r²SCAN run on HgCdGa3As3Se2 [Cc] finished: shear modulus = 29 GPa, Young modulus = 75 GPa
r²SCAN run on Hf6ON2 [P-31m] finished: shear modulus = 110 GPa, Young modulus = 277 GPa
r²SCAN run on Ta3Co3GaSiAs [P212121] finished: shear modulus = 120 GPa, Young modulus = 308 GPa
r²SCAN run on Na4NbAlAs4 [I222] finished: shear modulus = 14 GPa, Young modulus = 36 GPa
r2SCAN+rVV10 run on GaAlS3 [Cc] finished: shear modulus = 27 GPa, Young modulus = 67 GPa
r²SCAN run on Ti8Nb3SbO26 [P2/m] finished: shear modulus = 66 GPa, Young modulus = 176 GPa
r2SCAN+rVV10 run on RbNaIn2F6 [Pc] finished: shear modulus = 22 GPa, Young modulus = 56 GPa
r2SCAN+rVV10 run on CsLiBa2La4NF15 [Cmmm] finished: shear modulus = 37 GPa, Young modulus = 95 GPa
r²SCAN run on LiY2CuSe4 [P21/c] finished: shear modulus = 25 GPa, Young modulus = 66 GPa
r²SCAN run on C15 NdMg2 finished: shear modulus = 21 GPa, Young modulus = 54 GPa
r²SCAN run on Hf3CoSi3 [Cmcm] finished: shear modulus = 121 GPa, Young modulus = 296 GPa
r²SCAN run on Pd5Pt4Bi [I4/mmm] finished: shear modulus = 46 GPa, Young modulus = 129 GPa
r²SCAN run on NaSc3Ga4Hf2N10 [P3m1] finished: shear modulus = 109 GPa, Young modulus = 270 GPa
r2SCAN+U run on CuMg28MnO32 [P4/mmm] finished: shear modulus = 121 GPa, Young modulus = 290 GPa
r²SCAN run on BiScO4 [I41md] finished: shear modulus = 75 GPa, Young modulus = 196 GPa
r²SCAN run on NiAs-type BaO [P63/mmc] finished: shear modulus = 30 GPa, Young modulus = 78 GPa; vs lab value: BaO (rock salt, Fm-3m): shear modulus 36.7 GPa (280 K, adiabatic, Hill average of single-crystal constants, ultrasonic pulse)
r²SCAN run on Sr4YO4N [I4/m] finished: shear modulus = 66 GPa, Young modulus = 163 GPa
r²SCAN run on Lu2Ni2In [Cmmm] finished: shear modulus = 44 GPa, Young modulus = 113 GPa
r2SCAN+rVV10 run on ZnAl6As4Se4 [Pm] finished: shear modulus = 33 GPa, Young modulus = 84 GPa
r²SCAN run on CaSi7N10 [Pc] finished: shear modulus = 96 GPa, Young modulus = 242 GPa
r²SCAN run on TbNi4B [P6/mmm] finished: shear modulus = 84 GPa, Young modulus = 218 GPa
r²SCAN run on V4Au2C2N [P-3m1] finished: shear modulus = 96 GPa, Young modulus = 250 GPa
r2SCAN+rVV10 run on MgGaIO6 [P42nm] finished: shear modulus = 99 GPa, Young modulus = 252 GPa
r²SCAN run on Zr5Al13Ge2 [C2/m] finished: shear modulus = 93 GPa, Young modulus = 218 GPa